Relaxed structures from a DFT study of interstitial O near the interface of SiO2 on Si(110)

They can include metastable forms and reference structures, such as a clean host or a free molecule. Learned potentials proposed many of the starting structures, and made any amorphous part.

A periodic cell (H6O74Si152), relaxed in r2SCAN:
232
Lattice="10.8886 0 0 0 11.5491 0 -0.1241 0.8352 31.0585" pbc="T T T"
Si 1.528 4.088 0.541
Si 1.53 0.305 0.605
Si 7.947 2.159 0.648
Si 7.968 6.061 0.639
Si 2.872 6.038 0.682
Si 1.444 7.888 0.676
Si 2.742 9.852 0.707
Si 2.927 2.2 0.794
Si 6.708 8.027 0.844
Si 8.109 9.909 0.821
Si 6.687 0.195 0.925
Si 6.678 4.123 0.869
Si 9.529 2.197 2.439
Si 0.047 4.113 2.443
Si 9.532 6.034 2.448
Si 0.04 0.295 2.489
Si 0.015 7.945 2.561
Si 9.577 9.898 2.627
Si 4.08 6.039 2.698
Si 4.01 9.877 2.696
Si 5.356 0.246 2.81
Si 4.055 2.2 2.821
Si 5.4 4.113 2.794
Si 5.4 7.987 2.765
Si 8.197 2.195 4.45
Si 1.306 0.279 4.509
Si 1.3 4.13 4.48
Si 8.198 6.041 4.453
Si 1.313 7.961 4.538
Si 6.833 0.27 4.605
Si 2.64 2.205 4.641
Si 6.846 4.12 4.599
Si 2.668 6.044 4.558
Si 6.841 7.97 4.592
Si 2.649 9.894 4.58
Si 8.196 9.898 4.553
Si 9.508 2.199 6.416
Si 10.855 4.131 6.423
Si 9.502 6.055 6.425
Si 5.432 0.279 6.495
Si 10.861 0.276 6.452
Si 4.068 2.207 6.504
Si 5.443 4.126 6.489
Si 4.072 6.047 6.453
Si -0.027 7.971 6.471
Si 5.435 7.975 6.483
Si 4.065 9.901 6.47
Si 9.514 9.899 6.489
Si 8.14 2.206 8.347
Si 1.342 4.133 8.346
Si 1.35 0.281 8.372
Si 6.779 0.281 8.412
Si 2.704 2.21 8.41
Si 6.783 4.131 8.409
Si 2.71 6.054 8.37
Si 8.135 6.061 8.354
Si 1.351 7.978 8.385
Si 6.775 7.983 8.414
Si 2.71 9.904 8.399
Si 8.136 9.905 8.396
Si -0.021 0.284 10.293
Si 5.414 0.285 10.326
Si 4.057 2.212 10.33
Si 9.506 2.208 10.265
Si -0.029 4.14 10.263
Si 5.419 4.136 10.324
Si 4.063 6.063 10.292
Si 9.502 6.067 10.272
Si -0.017 7.986 10.309
Si 5.419 7.989 10.34
Si 4.055 9.909 10.336
Si 9.512 9.908 10.303
Si 2.676 2.216 12.23
Si 8.14 2.209 12.187
Si 1.327 4.149 12.186
Si 6.789 4.141 12.233
Si 2.692 6.072 12.194
Si 8.143 6.072 12.198
Si 1.33 7.993 12.25
Si 8.158 9.914 12.226
Si 1.325 11.835 12.231
Si 6.786 11.827 12.23
Si 6.786 8.004 12.264
Si 2.69 9.917 12.262
Si 4.064 2.202 14.123
Si 9.509 2.214 14.092
Si -0.036 4.144 14.1
Si 5.405 4.132 14.141
Si 4.087 6.092 14.081
Si 9.491 6.08 14.119
Si 5.411 11.839 14.141
Si -0.028 7.996 14.187
Si 5.412 8.023 14.192
Si 4.027 9.925 14.211
Si 9.498 9.915 14.16
Si -0.027 11.84 14.163
Si 1.454 4.128 15.918
Si 8.183 2.228 16.016
Si 2.712 6.09 15.952
Si 8.045 6.084 15.975
Si 8.085 9.937 16.044
Si 2.763 2.186 16.064
Si 6.753 4.127 16.064
Si 1.318 11.869 16.107
Si 6.773 11.876 16.052
Si 1.294 7.987 16.151
Si 6.705 8.03 16.172
Si 2.664 9.917 16.167
Si 0.121 4.225 17.778
Si 9.466 5.975 17.792
Si 9.608 2.348 17.909
Si 4.014 6.055 17.881
Si 4.104 2.207 18.015
Si 5.416 4.153 18.028
Si 10.68 7.979 18.014
Si 9.42 9.982 17.953
Si -0.052 11.846 18.046
Si 5.449 11.824 17.997
Si 5.295 7.976 18.135
Si 3.986 10.001 18.152
O 8.569 2.789 19.118
O 8.586 5.538 19.129
O 2.925 6.171 19.111
H 3.19 2.189 19.196
O 0.937 4.399 19.212
O 8.528 10.106 19.342
O 6.42 11.724 19.326
O 6.35 4.176 19.397
O 0.85 11.634 19.412
O 3.122 10.307 19.536
O 6.069 7.669 19.581
Si 7.94 4.165 19.707
Si 1.87 5.415 20.058
Si 7.424 10.857 20.247
Si 0.276 7.947 20.31
Si 1.77 10.689 20.362
O 1.017 6.57 20.802
O 1.062 9.293 20.769
H 9.842 7.977 20.962
O 2.689 4.51 21.091
Si 6.097 8.188 21.109
O 6.657 9.706 21.086
O 8.271 4.127 21.264
O 8.077 11.896 21.298
O 1.998 11.501 21.731
O 4.617 8.241 21.782
O 6.963 7.205 22.086
Si 3.325 3.765 22.337
O 4.926 4.019 22.349
O 3.04 2.185 22.388
Si 8.705 4.589 22.731
Si 7.658 0.838 22.782
O 6.546 2.007 22.751
O 9.163 6.15 22.799
Si 2.066 1.017 22.95
O 9.943 3.714 23.258
Si 8.082 7.264 23.279
O 0.637 1.638 23.381
Si 6.041 3.41 23.362
Si 4.437 8.354 23.39
O 8.404 8.857 23.444
O 8.961 1.3 23.586
O 7.336 4.355 23.596
O 2.574 4.486 23.641
O 6.981 11.159 23.552
O 3.206 9.312 23.759
Si 10.179 2.277 23.972
O 4.11 6.877 23.983
O 5.815 8.917 24.045
Si 7.22 9.714 24.191
O 2.681 11.817 24.255
H 0.376 9.238 24.641
O 0.789 10.103 24.613
O 2.536 3.474 24.706
O 5.279 3.241 24.786
O 7.821 6.83 24.842
Si 2.388 10.296 24.755
Si 3.599 6.665 25.508
O 10.119 2.498 25.584
Si 3.938 3.665 25.571
O 1.996 6.913 25.63
O 7.608 9.938 25.744
O 10.285 7.104 25.93
O 9.05 4.837 26.13
O 4.026 5.202 26.06
Si 8.8 6.435 26.078
O 2.868 10.023 26.285
H 6.651 12.251 26.286
O 4.342 7.812 26.364
O 3.664 2.566 26.695
Si 0.808 6.98 26.722
Si 9.456 3.398 26.755
Si 6.77 10.88 26.781
O 5.32 10.232 26.962
Si 4.066 9.249 27.057
O 8.119 2.755 27.424
O 8.124 6.984 27.435
O 1.424 1.272 27.599
O 0.91 5.698 27.677
O 1.007 8.252 27.689
Si 2.706 2.195 27.923
O 10.472 3.547 28.013
O 7.487 10.866 28.23
O 9.884 11.996 28.331
O 9.683 9.395 28.511
O 2.172 3.576 28.584
Si 0.79 4.419 28.633
O 3.848 8.881 28.623
O 7.284 4.895 28.689
Si 0.556 12.081 28.749
Si 7.415 3.299 28.781
Si 7.386 6.494 28.779
O 3.646 1.348 28.932
O 5.912 2.712 28.878
O 5.893 7.122 28.854
Si 0.358 9.139 28.856
O 1.121 10.57 28.915
Si 8.939 10.788 28.882
Si 4.757 7.985 29.627
Si 4.827 1.988 29.826
O 8.286 2.903 30.104
O 8.28 6.905 30.081
O 0.673 1.293 30.179
O 0.539 4.849 30.174
O 0.476 8.48 30.326
O 3.766 6.989 30.435
O 8.859 10.891 30.489
O 5.532 8.985 30.632
H 3.56 10.664 30.626
O 5.566 0.833 30.665
O 4.097 3.05 30.808
H 5.611 5.032 30.784

A periodic cell (H6O74Si152), relaxed in r2SCAN:
232
Lattice="10.8886 0 0 0 11.5491 0 -0.1241 0.8352 31.0585" pbc="T T T"
Si 1.476 4.111 0.526
Si 1.496 0.371 0.611
Si 7.925 6.12 0.631
Si 7.902 2.164 0.655
Si 2.774 6.067 0.741
Si 1.371 7.948 0.695
Si 2.688 9.9 0.697
Si 2.895 2.25 0.789
Si 6.638 8.069 0.804
Si 8.001 9.992 0.804
Si 6.558 0.255 0.901
Si 6.662 4.154 0.854
Si 10.873 4.13 2.422
Si 9.488 6.066 2.443
Si -0.008 0.315 2.485
Si 9.475 2.21 2.45
Si 10.849 7.983 2.581
Si 9.506 9.93 2.603
Si 4.033 6.079 2.722
Si 5.357 8.03 2.749
Si 3.956 9.912 2.691
Si 5.289 0.287 2.815
Si 4.027 2.255 2.812
Si 5.379 4.16 2.785
Si 1.274 0.299 4.501
Si 8.159 2.214 4.46
Si 1.258 4.152 4.465
Si 8.168 6.065 4.454
Si 1.275 7.984 4.55
Si 8.16 9.921 4.549
Si 6.795 0.29 4.595
Si 2.604 2.233 4.627
Si 6.816 4.146 4.6
Si 2.631 6.064 4.582
Si 6.805 7.993 4.579
Si 2.614 9.914 4.586
Si 9.486 2.212 6.42
Si 10.833 4.144 6.423
Si 9.481 6.068 6.425
Si 5.409 0.291 6.493
Si 10.842 0.29 6.452
Si 4.042 2.219 6.494
Si 5.42 4.137 6.494
Si 4.047 6.057 6.471
Si 5.414 7.984 6.482
Si 10.84 7.984 6.485
Si 4.044 9.912 6.47
Si 9.493 9.913 6.482
Si 1.332 4.134 8.349
Si 1.342 0.282 8.372
Si 6.769 0.284 8.408
Si 2.697 2.211 8.411
Si 8.133 2.207 8.358
Si 6.774 4.131 8.411
Si 2.702 6.054 8.395
Si 8.126 6.061 8.358
Si 1.344 7.979 8.392
Si 6.766 7.983 8.41
Si 2.704 9.906 8.407
Si 8.127 9.907 8.394
Si 5.421 0.277 10.331
Si 4.061 2.203 10.33
Si 9.511 2.199 10.274
Si -0.023 4.13 10.277
Si 5.425 4.127 10.335
Si 4.067 6.051 10.316
Si 9.507 6.057 10.271
Si -0.01 7.976 10.318
Si 5.425 7.979 10.345
Si 4.063 9.901 10.34
Si 9.516 9.897 10.296
Si -0.015 11.823 10.3
Si 2.695 2.196 12.24
Si 8.16 2.192 12.203
Si 1.344 4.128 12.204
Si 6.806 4.122 12.241
Si 2.713 6.048 12.233
Si 8.162 6.052 12.201
Si 8.174 9.893 12.221
Si 1.345 11.814 12.234
Si 6.806 11.809 12.232
Si 1.353 7.973 12.254
Si 6.801 7.981 12.266
Si 2.714 9.898 12.274
Si 4.095 2.173 14.131
Si 9.543 2.184 14.105
Si -0.001 4.114 14.132
Si 4.111 6.055 14.131
Si 9.528 6.053 14.113
Si 9.529 9.882 14.145
Si 5.446 11.813 14.15
Si 5.439 4.101 14.159
Si 0.011 7.968 14.191
Si 5.439 7.985 14.201
Si 4.064 9.898 14.223
Si 0.004 11.81 14.168
Si 8.239 2.186 16.041
Si 1.495 4.089 15.96
Si 2.758 6.045 16.031
Si 8.108 6.038 15.978
Si 8.114 9.886 16.018
Si 2.81 2.149 16.082
Si 6.816 4.083 16.065
Si 1.356 7.951 16.147
Si 1.354 11.837 16.114
Si 6.817 11.836 16.058
Si 6.737 7.974 16.177
Si 2.712 9.893 16.186
Si 9.552 5.917 17.786
Si 9.664 2.308 17.945
Si 0.218 4.16 17.866
Si 9.479 9.903 17.895
Si 4.171 2.166 18.028
Si 5.501 4.102 18.032
Si 4.069 5.97 17.974
Si 10.752 7.922 17.992
Si -0.026 11.791 18.045
Si 5.516 11.782 18.018
Si 5.322 7.929 18.147
Si 4.03 9.969 18.182
O 8.618 5.525 19.094
H 3.264 2.168 19.215
O 8.635 2.765 19.158
O 1.054 4.294 19.3
O 3.133 5.927 19.326
O 8.553 9.953 19.261
O 6.535 11.7 19.316
O 6.418 4.134 19.414
O 0.871 11.562 19.408
O 6.158 7.654 19.562
O 3.158 10.277 19.563
Si 8.008 4.157 19.715
Si 1.957 5.285 20.222
Si 7.541 10.787 20.191
Si 0.322 7.866 20.291
Si 1.782 10.622 20.368
O 1.07 6.507 20.802
O 1.095 9.213 20.758
H 9.879 7.882 20.926
Si 6.18 8.184 21.081
O 6.746 9.696 21.077
O 8.341 11.768 21.195
O 8.394 4.199 21.257
O 2.586 4.464 21.456
O 4.702 8.258 21.746
O 1.93 11.415 21.759
O 7.037 7.207 22.067
O 3.18 2.015 22.297
O 5.069 3.878 22.27
O 6.829 1.965 22.484
Si 3.474 3.598 22.467
Si 7.915 0.788 22.647
Si 8.816 4.585 22.746
O 9.218 6.155 22.902
Si 2.174 0.927 22.952
Si 6.224 3.251 23.236
O 10.093 3.724 23.214
Si 8.095 7.255 23.305
Si 4.563 8.327 23.359
O 9.209 1.264 23.455
O 0.868 1.705 23.529
O 8.467 8.831 23.504
O 7.187 11.188 23.482
O 7.456 4.248 23.589
O 3.233 9.131 23.748
O 4.481 6.801 23.911
Si 10.326 2.302 23.96
O 3.135 3.916 24.028
O 5.859 9.048 24.026
Si 7.307 9.766 24.188
O 2.839 11.688 24.209
H 0.511 9.193 24.487
O 5.483 2.861 24.638
O 0.894 10.053 24.671
Si 2.506 10.185 24.743
O 7.666 6.809 24.822
Si 4.15 3.555 25.252
O 2.309 6.128 25.316
Si 3.953 6.4 25.386
O 10.108 2.554 25.555
O 1.715 7.439 25.596
O 7.634 10.039 25.747
O 4.554 4.991 25.904
O 10.057 7.208 25.988
O 8.96 4.874 26.117
Si 8.621 6.454 26.085
H 6.111 12.05 26.19
O 3.422 2.575 26.291
O 3.074 9.975 26.256
O 4.327 7.604 26.365
Si 9.435 3.449 26.727
Si 0.577 7.182 26.77
Si 6.654 10.828 26.789
Si 4.101 9.038 27.078
O 5.497 9.803 27.201
O 8.134 2.771 27.429
O 7.912 7.02 27.414
O 1.386 1.347 27.556
O 0.855 5.869 27.634
Si 2.683 2.301 27.691
O 0.778 8.427 27.742
O 10.483 3.657 27.948
O 7.437 11.198 28.153
O 2.207 3.718 28.329
O 9.86 12.184 28.35
Si 0.819 4.532 28.526
O 3.703 8.682 28.611
O 9.525 9.595 28.581
O 3.698 1.51 28.676
Si 7.452 3.311 28.798
O 7.414 4.909 28.765
Si 7.324 6.503 28.816
Si 0.535 12.222 28.753
O 5.917 2.825 28.871
O 5.79 6.994 28.94
Si 0.191 9.305 28.935
Si 8.844 11.036 28.882
O 1.025 10.694 28.981
Si 4.772 2.09 29.73
Si 4.665 7.904 29.664
O 8.283 2.854 30.126
O 0.612 4.89 30.093
O 8.238 7.008 30.072
O 0.7 1.451 30.167
O 0.326 8.605 30.382
O 3.707 6.939 30.531
O 8.727 11.139 30.485
O 5.455 0.927 30.618
O 5.448 8.976 30.594
H 3.501 10.698 30.611
O 3.975 3.108 30.706
H 5.577 5.029 30.785

A periodic cell (H6O74Si152), relaxed in r2SCAN:
232
Lattice="10.8886 0 0 0 11.5491 0 -0.1241 0.8352 31.0585" pbc="T T T"
Si 1.533 0.3 0.61
Si 7.955 2.157 0.646
Si 1.539 4.08 0.554
Si 7.987 6.056 0.644
Si 2.886 6.034 0.677
Si 1.457 7.884 0.69
Si 2.751 9.851 0.712
Si 2.936 2.191 0.794
Si 8.12 9.905 0.828
Si 6.696 0.193 0.915
Si 6.689 4.122 0.867
Si 6.727 8.021 0.864
Si 9.536 2.197 2.439
Si 0.047 0.295 2.494
Si 0.057 4.112 2.454
Si 9.544 6.032 2.455
Si 0.024 7.945 2.57
Si 9.587 9.898 2.634
Si 4.087 6.035 2.696
Si 4.019 9.874 2.699
Si 5.366 0.243 2.804
Si 4.064 2.196 2.82
Si 5.409 4.11 2.793
Si 5.407 7.983 2.774
Si 8.202 2.195 4.449
Si 1.312 0.279 4.512
Si 1.306 4.128 4.488
Si 8.203 6.04 4.457
Si 1.32 7.961 4.544
Si 6.838 0.27 4.603
Si 2.647 2.204 4.641
Si 6.851 4.119 4.599
Si 2.673 6.043 4.554
Si 6.847 7.969 4.599
Si 2.655 9.895 4.582
Si 8.2 9.899 4.555
Si 9.51 2.2 6.417
Si 10.856 4.132 6.427
Si 4.075 6.048 6.447
Si 9.505 6.055 6.428
Si -0.025 0.278 6.453
Si 5.435 0.281 6.493
Si 4.071 2.208 6.506
Si 5.445 4.127 6.488
Si -0.025 7.973 6.472
Si 5.438 7.976 6.487
Si 4.068 9.903 6.472
Si 9.516 9.901 6.491
Si 8.139 2.208 8.346
Si 1.342 4.135 8.349
Si 1.35 0.284 8.373
Si 6.777 0.285 8.413
Si 2.705 2.213 8.41
Si 6.783 4.133 8.409
Si 2.709 6.057 8.358
Si 8.133 6.064 8.355
Si 1.35 7.981 8.384
Si 6.775 7.986 8.417
Si 2.71 9.908 8.399
Si 8.135 9.909 8.396
Si -0.024 0.289 10.292
Si 5.41 0.29 10.327
Si 4.053 2.217 10.331
Si 9.503 2.211 10.265
Si -0.034 4.144 10.264
Si 5.415 4.14 10.323
Si 4.06 6.067 10.275
Si 9.499 6.071 10.272
Si -0.022 7.991 10.305
Si 5.416 7.995 10.341
Si 4.052 9.914 10.337
Si 9.508 9.914 10.302
Si 2.667 2.223 12.23
Si 8.135 2.215 12.186
Si 6.784 4.145 12.233
Si 1.318 4.155 12.189
Si 2.681 6.079 12.165
Si 8.137 6.077 12.198
Si 1.321 8.001 12.244
Si 8.152 9.924 12.223
Si 1.316 11.843 12.232
Si 6.778 11.835 12.234
Si 6.783 8.011 12.264
Si 2.682 9.925 12.261
Si 4.085 6.1 14.032
Si 4.05 2.211 14.125
Si 9.494 2.225 14.098
Si 5.394 4.139 14.136
Si -0.043 4.151 14.109
Si 9.482 6.087 14.12
Si 5.398 11.851 14.144
Si -0.041 8.007 14.179
Si 5.405 8.032 14.189
Si 4.018 9.934 14.209
Si 9.488 9.928 14.159
Si -0.038 11.852 14.162
Si 1.448 4.139 15.929
Si 2.708 6.102 15.885
Si 8.156 2.245 16.019
Si 8.029 6.088 15.972
Si 8.063 9.958 16.036
Si 2.754 2.195 16.072
Si 6.72 4.144 16.076
Si 1.285 7.995 16.133
Si 1.305 11.878 16.107
Si 6.747 11.891 16.064
Si 6.699 8.041 16.171
Si 2.652 9.924 16.164
Si 0.107 4.233 17.792
Si 9.448 5.983 17.788
Si 3.995 6.092 17.81
Si 9.582 2.365 17.911
Si 9.386 10.004 17.949
Si 4.082 2.219 18.036
Si 10.643 8 17.976
Si 5.422 11.831 18.017
Si 10.812 11.864 18.041
Si 5.382 4.176 18.055
Si 5.301 7.983 18.139
Si 3.968 9.996 18.153
O 2.754 6.284 18.883
O 8.539 2.808 19.117
O 8.574 5.555 19.132
H 3.156 2.2 19.207
O 0.905 4.4 19.248
O 8.493 10.108 19.34
O 6.331 4.21 19.414
O 0.844 11.667 19.397
O 6.38 11.712 19.354
O 3.082 10.271 19.531
O 6.068 7.65 19.583
Si 7.923 4.187 19.717
Si 1.828 5.529 19.95
Si 0.196 7.983 20.271
Si 1.732 10.689 20.341
Si 7.389 10.84 20.265
O 0.969 9.325 20.746
O 0.963 6.621 20.754
O 2.976 4.816 20.883
H 9.759 7.989 20.917
Si 6.118 8.138 21.123
O 6.631 9.676 21.101
O 8.272 4.144 21.272
O 8.045 11.876 21.319
O 1.971 11.47 21.723
O 4.65 8.11 21.824
O 7.043 7.176 22.069
O 2.344 4.658 22.205
O 3.133 2.068 22.456
O 4.957 3.959 22.63
Si 8.78 4.574 22.725
Si 7.71 0.791 22.833
O 9.249 6.132 22.802
O 6.644 1.996 22.9
Si 3.396 3.598 22.88
Si 2.106 0.927 22.974
O 9.999 3.65 23.214
Si 8.154 7.24 23.271
Si 4.477 8.23 23.433
O 8.449 8.838 23.448
O 0.74 1.635 23.473
O 9.071 1.2 23.573
Si 6.172 3.392 23.55
O 7.022 11.114 23.596
O 7.456 4.364 23.653
O 3.226 9.166 23.796
Si 10.231 2.238 23.978
O 5.853 8.849 24.043
O 4.187 6.762 24.082
Si 7.248 9.657 24.212
O 2.706 11.679 24.252
O 3.02 3.768 24.441
O 0.799 9.979 24.606
H 0.371 9.121 24.657
O 7.893 6.82 24.84
Si 2.396 10.17 24.761
O 5.551 3.252 25.052
O 10.126 2.491 25.583
Si 4.107 3.709 25.638
Si 3.7 6.633 25.629
O 2.091 6.86 25.726
O 7.608 9.863 25.775
O 10.353 7.097 25.938
Si 8.86 6.435 26.086
O 9.109 4.839 26.151
O 4.151 5.208 26.263
O 2.858 9.954 26.304
H 6.766 12.233 26.272
O 4.442 7.835 26.402
O 3.591 2.587 26.649
Si 9.475 3.387 26.764
Si 0.857 6.956 26.766
Si 6.8 10.864 26.782
O 5.305 10.31 26.945
Si 4.101 9.267 27.077
O 8.127 2.758 27.421
O 8.171 6.986 27.438
O 1.423 1.259 27.606
O 0.898 5.673 27.719
O 1.042 8.227 27.733
Si 2.703 2.19 27.914
O 10.486 3.507 28.029
O 7.492 10.824 28.244
O 9.885 11.977 28.337
O 9.7 9.376 28.513
O 2.175 3.554 28.619
O 3.892 8.903 28.642
Si 0.788 4.388 28.665
O 7.309 4.904 28.689
Si 7.423 3.306 28.776
Si 7.421 6.502 28.78
Si 0.557 12.07 28.758
O 3.671 1.346 28.899
O 5.915 2.732 28.865
O 5.932 7.137 28.865
Si 0.372 9.128 28.876
O 1.128 10.562 28.929
Si 8.948 10.763 28.89
Si 4.788 7.987 29.64
Si 4.838 1.989 29.809
O 8.288 2.9 30.1
O 8.311 6.905 30.089
O 0.671 1.284 30.187
O 0.527 4.819 30.203
O 3.783 6.988 30.431
O 0.473 8.48 30.351
O 8.873 10.868 30.497
O 5.589 0.836 30.644
H 3.568 10.668 30.631
O 5.548 8.984 30.656
O 4.102 3.035 30.803
H 5.623 5.031 30.781

A periodic cell (H6O74Si152), relaxed in r2SCAN:
232
Lattice="10.8886 0 0 0 11.5491 0 -0.1241 0.8352 31.0585" pbc="T T T"
Si 1.526 4.082 0.542
Si 1.527 0.299 0.607
Si 7.966 6.054 0.641
Si 7.944 2.152 0.651
Si 2.869 6.032 0.685
Si 1.442 7.882 0.678
Si 2.74 9.846 0.709
Si 2.924 2.194 0.797
Si 6.705 8.02 0.846
Si 8.106 9.902 0.823
Si 6.684 0.189 0.927
Si 6.675 4.116 0.871
Si 9.526 2.191 2.442
Si 0.044 4.107 2.446
Si 9.53 6.028 2.45
Si 0.038 0.288 2.491
Si 0.013 7.939 2.563
Si 9.575 9.891 2.629
Si 4.077 6.033 2.7
Si 4.007 9.87 2.698
Si 5.353 0.241 2.812
Si 4.051 2.194 2.824
Si 5.397 4.107 2.796
Si 5.398 7.982 2.767
Si 1.304 0.274 4.511
Si 8.194 2.19 4.452
Si 1.298 4.125 4.482
Si 8.196 6.035 4.455
Si 1.311 7.956 4.54
Si 6.831 0.265 4.607
Si 2.638 2.2 4.644
Si 6.844 4.115 4.601
Si 2.666 6.039 4.561
Si 6.839 7.965 4.594
Si 2.647 9.889 4.582
Si 8.193 9.893 4.555
Si 9.506 2.196 6.418
Si 10.853 4.128 6.424
Si 9.5 6.051 6.427
Si 5.431 0.275 6.497
Si 10.86 0.273 6.454
Si 4.066 2.203 6.507
Si 5.441 4.122 6.492
Si 4.07 6.043 6.455
Si 5.434 7.971 6.486
Si 10.86 7.968 6.473
Si 4.063 9.897 6.472
Si 9.512 9.896 6.491
Si 8.138 2.203 8.349
Si 1.341 4.13 8.348
Si 1.348 0.278 8.375
Si 6.777 0.279 8.414
Si 2.703 2.207 8.413
Si 6.782 4.128 8.411
Si 2.709 6.052 8.372
Si 8.133 6.058 8.356
Si 1.349 7.974 8.387
Si 6.773 7.98 8.417
Si 2.708 9.901 8.402
Si 8.135 9.902 8.399
Si -0.022 0.282 10.296
Si 5.413 0.282 10.329
Si 4.055 2.209 10.333
Si 9.505 2.205 10.267
Si -0.03 4.138 10.264
Si 5.418 4.134 10.327
Si 4.062 6.06 10.294
Si 9.501 6.064 10.274
Si -0.018 7.983 10.312
Si 5.418 7.987 10.343
Si 4.054 9.906 10.339
Si 9.51 9.905 10.306
Si 2.674 2.213 12.233
Si 8.139 2.206 12.189
Si 1.326 4.146 12.188
Si 6.787 4.138 12.236
Si 2.692 6.068 12.197
Si 8.142 6.069 12.2
Si 8.157 9.912 12.229
Si 1.324 11.832 12.234
Si 6.785 11.824 12.233
Si 1.329 7.99 12.253
Si 6.786 8 12.267
Si 2.689 9.914 12.265
Si 4.063 2.198 14.125
Si 9.509 2.21 14.094
Si -0.036 4.14 14.102
Si 5.404 4.128 14.143
Si 4.086 6.088 14.083
Si 9.49 6.076 14.122
Si 5.41 11.836 14.144
Si -0.029 7.992 14.19
Si 5.411 8.019 14.194
Si 4.026 9.921 14.213
Si 9.498 9.911 14.163
Si -0.028 11.836 14.165
Si 1.453 4.123 15.92
Si 8.183 2.223 16.019
Si 2.71 6.085 15.954
Si 8.044 6.079 15.978
Si 8.084 9.933 16.047
Si 2.762 2.18 16.066
Si 6.752 4.122 16.066
Si 1.317 11.863 16.109
Si 6.772 11.871 16.054
Si 1.293 7.982 16.153
Si 6.704 8.025 16.174
Si 2.663 9.912 16.17
Si 0.121 4.22 17.78
Si 9.464 5.97 17.794
Si 9.608 2.343 17.912
Si 4.013 6.051 17.883
Si 4.103 2.202 18.017
Si 5.415 4.148 18.029
Si 10.678 7.973 18.016
Si 9.419 9.977 17.955
Si -0.053 11.841 18.048
Si 5.448 11.819 17.999
Si 5.295 7.971 18.137
Si 3.985 9.996 18.154
O 8.567 2.783 19.121
O 8.585 5.532 19.132
O 2.924 6.168 19.113
H 3.19 2.182 19.199
O 0.937 4.395 19.214
O 8.526 10.1 19.344
O 6.419 11.719 19.329
O 6.349 4.171 19.398
O 0.849 11.629 19.414
O 3.122 10.302 19.538
O 6.068 7.664 19.583
Si 7.938 4.16 19.71
Si 1.871 5.41 20.06
Si 7.422 10.851 20.249
Si 0.276 7.941 20.313
Si 1.769 10.684 20.364
O 1.017 6.565 20.805
O 1.061 9.287 20.77
H 9.842 7.971 20.965
O 2.692 4.507 21.092
Si 6.094 8.183 21.111
O 6.655 9.7 21.088
O 8.269 4.122 21.267
O 8.076 11.89 21.301
O 1.996 11.495 21.733
O 4.613 8.236 21.782
O 6.959 7.2 22.088
Si 3.325 3.76 22.338
O 3.041 2.179 22.387
O 4.926 4.015 22.355
Si 8.704 4.585 22.733
Si 7.657 0.833 22.785
O 6.546 2.002 22.753
O 9.161 6.146 22.8
Si 2.065 1.013 22.95
O 9.943 3.71 23.259
Si 8.079 7.259 23.281
O 0.638 1.635 23.382
Si 6.041 3.405 23.366
Si 4.433 8.35 23.39
O 8.401 8.852 23.447
O 8.961 1.295 23.586
O 7.337 4.35 23.6
O 2.571 4.479 23.642
O 6.981 11.155 23.556
O 3.202 9.308 23.758
Si 10.179 2.273 23.973
O 4.106 6.873 23.983
O 5.811 8.914 24.045
Si 7.217 9.709 24.193
O 2.679 11.812 24.256
H 0.374 9.232 24.641
O 0.786 10.098 24.617
O 2.537 3.466 24.707
O 5.28 3.235 24.791
O 7.818 6.824 24.844
Si 2.386 10.291 24.756
Si 3.595 6.66 25.508
O 10.117 2.493 25.586
Si 3.938 3.659 25.573
O 1.993 6.908 25.631
O 7.603 9.931 25.747
O 10.282 7.098 25.931
O 9.047 4.831 26.132
O 4.024 5.197 26.059
Si 8.797 6.429 26.079
O 2.867 10.018 26.287
H 6.646 12.244 26.29
O 4.339 7.807 26.365
O 3.663 2.561 26.697
Si 0.806 6.974 26.723
Si 9.453 3.392 26.756
Si 6.766 10.874 26.784
O 5.316 10.226 26.969
Si 4.062 9.243 27.059
O 8.117 2.748 27.426
O 8.121 6.978 27.437
O 1.421 1.267 27.601
O 0.907 5.692 27.677
O 1.004 8.246 27.69
Si 2.704 2.189 27.925
O 10.47 3.542 28.014
O 7.485 10.86 28.233
O 9.882 11.99 28.334
O 9.68 9.389 28.514
O 2.17 3.571 28.586
Si 0.787 4.413 28.634
O 3.844 8.872 28.625
O 7.283 4.888 28.692
Si 7.413 3.292 28.783
Si 7.383 6.487 28.781
Si 0.554 12.075 28.751
O 3.643 1.342 28.934
O 5.91 2.706 28.881
O 5.89 7.114 28.856
Si 0.356 9.133 28.858
O 1.118 10.564 28.916
Si 8.937 10.782 28.885
Si 4.754 7.977 29.629
Si 4.825 1.981 29.828
O 8.284 2.896 30.106
O 8.277 6.899 30.083
O 0.671 1.286 30.181
O 0.537 4.844 30.176
O 0.475 8.474 30.327
O 3.763 6.981 30.439
O 8.857 10.886 30.492
O 5.529 8.978 30.633
H 3.556 10.657 30.627
O 5.563 0.826 30.667
O 4.095 3.043 30.811
H 5.609 5.024 30.785
